According to rev-vdW-DF2, the band of the antisymmetric Si-H stretch of SiH3 bonded to Si (one mode per cell) at the reacting site after the step Si2H6(g) → Si2H5* + H* (at two bonded surface atoms (bare Ge and bare Ge)) on Ge(110) surface with all other sites capped by H (cell area 1.4 nm²) (remark: the product may have lower forms) has a mean length of the stretching bonds of 1.494 Å.

According to rev-vdW-DF2, the band of the antisymmetric Ge-H stretch of GeH3 bonded to Si (2 modes per cell) at the reacting site after the step GeH4(g) → GeH3* + H* (at the two atoms of one dimer (bare Si and bare Si)) on clean Si(001)-(2×1) surface (cell area 2.4 nm²) (remark: the product may have lower forms) has a mean length of the stretching bonds of 1.542 Å.

According to rev-vdW-DF2, the band of the symmetric N-C stretch of CH3 bonded to N (mixed with the rock of CH3 bonded to N; one mode per cell) at the reacting site before the step O-H* + O-SiMe2(NMe2)* → (O)2SiMe2* + HNMe2 (earlier: SiMe2(NMe2)2 binds at O-H and loses NMe2 as HNMe2) on amorphous SiO2 with a surface OH density of 4.1 nm⁻² (cell area 1.5 nm²) (remark: one small patch, and a learned potential made the glass) has a mean length of the stretching bonds of 1.474 Å.

According to rev-vdW-DF2, the band of the antisymmetric Si-H stretch of SiH3 bonded to Si (4 modes per cell) at the reacting site after the step Si2H6(g) → SiH3* + SiH3* (at the two atoms of one dimer (bare Si and bare Si)) on otherwise H-saturated 2×1 Si0.5Ge0.5(001) surface (cell area 2.5 nm²) (remark: the product may have lower forms) has a mean length of the stretching bonds of 1.497 Å.